DFT results

Q: What does DFT (r2SCAN) give for Sr3AuPO2 (space group P3m1)?
A: The volume is 21.9 Å³/atom.

Q: What does r2SCAN+rVV10 give for MgGaAt5 (space group C2/m)?
A: The volume is 40.8 Å³/atom.

Q: What does DFT (r2SCAN) give for a (010)-oriented ScRhIr$_{5}$SnB surface (space group Imm2, orthorhombic)?
A: The surface energy is 2.36 J/m2.

Task: estimate the DFT (r2SCAN) result for MnZr3N5 (space group C2/m).
Answer: energy of formation -1.42 eV/atom

Task: estimate the r2SCAN+U result for Na$_{15}$Co$_{7}$O(CO$_{3}$)$_{14}$ (space group P$\bar{1}$, triclinic).
Answer: density 3.16 g/cm³ and energy above competing phases 36 meV/atom

Task: estimate the DFT (r2SCAN) result for a (11$\bar{2}$)-oriented Zr$_{4}$V$_{3}$CrAs$_{4}$ surface (space group Pm, monoclinic).
Answer: surface energy 1.71 J/m2

Task: estimate the r2SCAN+rVV10 result for the (001) surface of Ba5Sb4 (space group Cmce).
Answer: surface energy 0.53 J/m2

Q: What does AFQMC on cohesion (with the RPA's size correction) give for NaLiMgS2 (space group P3m1)?
A: The cohesive energy by AFQMC is 3.62 eV per atom and the share of the cohesive energy that comes from correlation is 29 %.

Task: estimate the r2SCAN+rVV10 result for ZnSnO (space group P3m1).
Answer: density 6.58 g/cm³, energy above competing phases 34 meV/atom, cohesive energy 3.74 eV/atom and states at Fermi level 0.16 per eV per atom

Q: What does DFT (r2SCAN) give for the (101) surface of Hf2Ta2HgSi (space group F222)?
A: The work function is 4.10 eV.

Q: What does hybrid DFT (HSE06) give for B4CN4 (space group R-3c)?
A: The calculated least direct gap is 4.12 eV.

Q: What does evGW0 give for LiSiBO4 (space group Pc)?
A: The calculated band gap is 10.55 eV.

Q: What does DFT (r2SCAN) give for Mn4SiO10 (space group P-421m)?
A: The density is 5.08 g/cm³, the energy above competing phases is 36 meV/atom and the cohesive energy is 5.24 eV/atom.

Q: What does rev-vdW-DF2 give for Si$_{2}$Te$_{3}$ (space group R$\bar{3}$, rhombohedral)?
A: The volume is 32.7 Å³/atom.

Q: What does HSEsol give for (NO$_{2}$)Zr$_{4}$(NO$_{3}$)(PO$_{4}$)(SO$_{4}$)F$_{11}$ (space group P1, triclinic)?
A: The net moment is 0.00 μB/atom.

Q: What does r2SCAN+U give for NbV$_{2}$O$_{6}$ (space group P1, triclinic)?
A: The bulk modulus is 150 GPa.

Task: estimate the DFT (r2SCAN) result for Ru$_{6}$Si (space group R$\bar{3}$m, rhombohedral).
Answer: energy of formation -0.04 eV/atom

Q: What does DFT (r2SCAN) give for V$_{4}$AlC$_{4}$ (space group I4/m, tetragonal)?
A: The net moment is 0.00 μB/atom.

Task: estimate the r2SCAN+U result for Hg$_{2}$Mn$_{3}$O$_{8}$ (space group C2/m, monoclinic).
Answer: density 7.57 g/cm³ and energy above competing phases -6 meV/atom

Task: estimate the DFT (r2SCAN) result for CoAl$_{2}$ (space group P$\bar{6}$2m, hexagonal).
Answer: bulk modulus 156 GPa

Q: What does DFT (r2SCAN) give for Sc$_{9}$C$_{2}$S$_{8}$ (space group P$\bar{1}$, triclinic) (without spin polarization)?
A: The energy of formation is -1.88 eV/atom.

Task: estimate the AFQMC on cohesion (against r2SCAN) result for kesterite Cu2ZnGeS4.
Answer: correction by AFQMC to the cohesive energy 0.01 eV per atom

Task: estimate the r2SCAN+U result for Ca$_{4}$NiO$_{5}$ (space group Pmmn, orthorhombic).
Answer: calculated band gap 3.41 eV

Task: estimate the DFT (r2SCAN) result for a (321)-oriented Cs$_{2}$AuI surface (space group Fm$\bar{3}$m, cubic).
Answer: surface energy 0.16 J/m2